NbW2Mo intermetallic (Fm-3m, #225), (110) surface, 4.5 Å film; GGA-PBEsol; work function Φ 4.52 eV
rhodium zinc germanide (Rh2ZnGe) (Fm-3m, #225), V_Ge[0] defect, 32-atom cell; r2SCAN meta-GGA; electronic DOS in a window of about ±0.4 eV centered on the Fermi energy 0.238 states/eV per atom
Nb4AlC3 (P63/mmc), Cd substituting for Nb (3-fold site), 12.5% Cd; r2SCAN meta-GGA; unit-cell edge length a 3.158 Å; unit-cell parameter c 24.66 Å; average bond length at the dopant site (3 nearest neighbors) 2.533 Å; per-atom volume change ΔV/V0 2.613 %
In2BPAs2 (Imm2), (100) surface, 7.6 Å film; GGA-PBEsol; work function Φ 4.53 eV
TiAl3 (I4/mmm), Sc substituting for Al (site 2 of 5), 8.33% Sc; rMS-RPBEl; electronic DOS in a window of about ±0.4 eV centered on the Fermi energy 0.515 states/eV per atom
Hf2Ti2C3N(11-20) (R-3m, #166), 4.7 Å film; MACE-MPA-0 (machine-learned potential); surface formation energy 3.08 J/m2
hafnium tantalum carbide (HfTa5C6) (C2/m, #12), Ti_Ta defect (site 3 of 3), 1 in 15; HSE06 hybrid DFT; ΔE_sub -0.78 eV
SrCaNi4Sn2 intermetallic (P-6m2, #187), Ga_Sn defect, 1 in 8; GGA-PBEsol; ΔE_sub 0.09 eV
Zr2V3Ir intermetallic (R-3m, #166), Pt_Ir defect, 25% Pt; WC (remark: doubtful: the average over energy may be far from the value at the Fermi level itself, and can even change the other way); electronic DOS in a window of about ±0.4 eV centered on the Fermi energy 0.938 states/eV per atom
BaSrAg2Te2F2 (P4mm, #99), S_F defect, 1 in 8; GGA-PBEsol; ΔE_sub 4.57 eV
LaRhPdIn2 intermetallic (P4/nmm, #129), (100) surface, 4.5 Å film; HSE06 hybrid DFT (remark: doubtful: it includes the strain energy of another functional's geometry); surface formation energy 0.85 J/m2
SrPdSb (P-6m2), (11-20) surface, 6.8 Å film; r2SCAN+D3(BJ)-ATM+SOC (remark: doubtful: it includes the strain energy of another functional's geometry); surface formation energy 1.09 J/m2